Simulation summary

1. the gas-phase silylation RhH(CO)4 + Si2H6 → Rh(SiH3)(CO)4 + SiH4: ωB97M-V//ωB97X-D3(BJ) (remark: not checked against measurements) ΔH‡(298 K) relative to separated reactants on the singlet surface 217.9 kJ mol⁻¹
2. thermal ALD of RuAl on Al-terminated RuAl(100) from Ru(dmbd)(CO)3, then Al(CH3)2Cl, then H2, doses: 10 Pa for 2 s then 100 Pa for 10 s then 100 Pa for 10 s, with 5 s purges, dmbd: 2,3-dimethylbutadiene: a mean-field microkinetic model on r2SCAN+rVV10//rev-vdW-DF2 (worse than guessing on published processes) (remark: this model missed its lab check; growth from the precursor alone may be false; the model has no sink for the precursor's carbon, so any that stays limits growth; no growth of RuAl, with solid C favoured; that may be false, as this functional puts deposition too far uphill; not yet steady) net Al atom uptake per ALD cycle at 200 °C 0.026 atoms/nm², net Ru atom uptake per ALD cycle at 200 °C 0.00 atoms/nm²
3. slab model of the monoclinic ZrO₂ (101) surface (P21/c, free-standing, 8 cation layers), bare: r2SCAN+rVV10 (remark: not checked against measurements) tensile surface stress along the 5.23 Å in-plane lattice vector (compression negative) 1.69 N/m, in-plane surface stress normal to the 5.23 Å lattice vector (positive = tensile) -0.25 N/m, magnitude of the surface stress fxy (x along the 5.23 Å cell edge) 0.03 N/m
4. Ir(111) with a terrace O density of 1.0 per nm², etch step *Ir + *O → IrO(g) (the Ir is an adatom, and takes O from the terrace), 1.02 nm² cell: rev-vdW-DF2//r2SCAN+rVV10 (remark: not checked against measurements; a higher saddle may lie on the way; its electronic state is in doubt) activation energy barrier 0.56 eV, reverse reaction barrier with the products still adsorbed 0.63 eV
5. HfSiO₄ in non-crystalline form, reaction Hf-O + H2 → Hf-H + H-O of one molecule with one Hf-O bond, lowest found in a search over such bonds: r2SCAN+rVV10 (remark: this method missed its lab check on reaction energies; a learned potential made the glass; the search is unsure in glasses with a metal; the attacked bond doesn't fully break) reaction energy relative to the gas-phase molecule and the pristine glass (negative = exothermic) 0.17 eV
6. non-crystalline InGaZnO₄ formed by cooling at 270 kelvin per picosecond, Ga atom (bonded to 4 O; to 5 O without the defect; 2.39 Å from the defect) at an O vacancy holding two H (charge +2; as one H on metal and a hydroxyl; the missing O was bonded to 2 In and 2 Ga; nearest metals Ga at 1.8 Å, In at 2.0 Å, Ga at 2.4 Å, In at 2.6 Å and In at 3.7 Å): LAK on r2SCAN geometries (remark: such values missed their lab check; a learned potential made the glass) C_Q (e²qQ/h) of ⁷¹Ga -12.4 MHz
7. gas-phase reaction ScCl2(OiPr) → ScCl2 + OiPr: r2SCAN-D4//PBE0-D3(BJ) (remark: not checked against measurements) BDE_298 480.9 kJ mol⁻¹
8. rhodium aluminide [#221], isolated 2.95 nm thick (110) slab, 14 atomic layers, 300 K, current along [001], by projection on atomic spheres: r2SCAN meta-GGA layer-resolved ballistic conductance fraction (layer 1 from the top, mixed Al–Rh plane) 12.3 %, layer-resolved ballistic conductance fraction (layer 2 from the top, mixed Al–Rh plane) 7.8 %, layer-resolved ballistic conductance fraction (layer 3 from the top, mixed Al–Rh plane) 6.2 %, layer-resolved ballistic conductance fraction (layer 4 from the top, mixed Al–Rh plane) 5.7 %, layer-resolved ballistic conductance fraction (layer 5 from the top, mixed Al–Rh plane) 5.9 %, layer-resolved ballistic conductance fraction (layer 6 from the top, mixed Al–Rh plane) 6.0 %